First-principles data

According to PBEsol, S substituting for Te (site 1 of 2) in As3 La8 Pt1 Te4 (R3̄m) (1/8 substitution) has a substitution energy of -0.69 eV.